Calculated properties

At the one-shot HSE06 on r2SCAN+rVV10 orbitals and geometries level, a free-standing (101) film of 8 cation layers cut from polar orthorhombic (Pca21) HfO2 (polar axis c, at -3% biaxial strain, with 1 × (OH⁻ added on the positive face and H⁺ added on the negative face) per 34 Å² cell) (remark: not checked against measurements; rough, as the bare film leaves this phase) shows an E(products) − E(reactants) per pair of charges put on the faces when the bare slab takes up H2O of -2.232 eV.

At the r2SCAN on r2SCAN+rVV10 geometries level, a free-standing (001) film of 6 cation layers cut from polar orthorhombic (Pca21) ZrO2 (polar axis c, at +3% biaxial strain, with 1 × (OH⁻ added on the positive face and H⁺ added on the negative face) per 28 Å² cell) (remark: not checked against measurements; includes the effect of the field from its faces' net charge; rough, as the bare film leaves this phase) shows an E(products) − E(reactants) per pair of charges put on the faces when the bare slab takes up H2O of -0.457 eV.

At the PBEsol on r2SCAN+rVV10 geometries level, a vacuum-separated Hf0.5Zr0.5O2 (001) slab containing 2 cation planes and constructed from the tetragonal structure (space group P42/nmc) (indexing cell: 3.6 × 3.6 × 5.2 Å, cation order: alternating Hf/Zr planes, H2O coverage: 2 per 26 Å² cell on each face) (remark: the same calculation in r2SCAN+rVV10 missed its lab check; the film left that phase as it relaxed, and what it became depends on the search; the bare film was held to its symmetry) shows a total-energy change on adsorption per H2O added to the pristine slab (negative if stabilizing) of -1.244 eV.